First-principles data

Task: estimate the ωB97M-V//PBE0-D3(BJ) result for the gas-phase reaction SiH3N(C(CH3)(NCH3))(CH3) → CH3NC(CH3)NCH2 + SiH4 (remark: not checked against measurements).
Answer: reaction enthalpy at 298 K 174.2 kJ/mol